First-principles data

two-component LDA gives Ti3Mo2Ga3 (space group P63/mcm) a perfect-crystal positron annihilation lifetime of 170 ps.
drift-diffusion with the PBEsol barrier (HSE06 oxide band edges) gives the ZrN-gated HfO$_2$/SiO$_2$ (1.8 nm/0.82 nm) dielectric stack with 1 Al plus 1 Y on cap-plane sites a Vth of -0.801 V and a channel sheet charge density of 22.8 10¹²/cm².
r2SCAN+rVV10 gives BaCN2 (space group Pnnm) a mean atomic volume of 19 Å3/atom.
r2SCAN gives AcCu (space group #62) a mass density of 8.71 g cm⁻³, an energy above the convex hull of competing phases of 15 meV/atom, an atomisation energy per atom of 3.84 eV per atom and a density of states at the Fermi level of 0.63 per eV per atom.
VASP (PBEsol) gives BP with 40% BAs, doped with 10^17.15 cm⁻³ Be, grown at 900 °C with anion share 0 and 10^−3 bar of hydrogen, annealed at 575 °C a log10 of the hole concentration in cm⁻³ of 17.09, an acceptor level measured from the valence-band edge of 0.0608 eV and a thermodynamic supersaturation of -0.709 eV.
PBE predicts that CsPd$_2$BiSb (space group #107) has a net magnetization of 0.0 μ_B/atom.
Our DFT code (PBEsol) predicts that BN: monolayer hexagonal BN with 3 C added and 2 N removed, structure ee7542 has a ΔE vs. initial structure of -4.94 eV.
Our DFT code (PBEsol) predicts that configuration 004673 of 1 C and 1 O on Ru(0001) has a ΔE vs. initial structure of -1.16 eV.
r2SCAN+rVV10 predicts that CsZr$_2$Ga$_2$Te$_2$ (space group #139) has a mass density of 6.48 g cm⁻³, an energy above the convex hull of competing phases of 132 meV/atom, an atomisation energy per atom of 4.26 eV per atom and a density of states at the Fermi level of 0.37 per eV per atom.
PET-MAD (on structures that it relaxed, not DFT) gives the (11$\bar{2}$1) surface plane of AcPt$_3$Al$_2$ (space group #191) an energy barrier for dissociating gaseous CH$_4$ on the surface from a machine learning force field (MLFF), with structures optimised by the same model of 0.80 eV.
r2SCAN predicts that LaNiIn$_2$ (space group #63) has a formation enthalpy of -0.5 eV per atom.
PBE predicts that the (001) surface plane of LiBa$_2$MgSi$_2$ (space group #115) has a work function of 2.1 eV.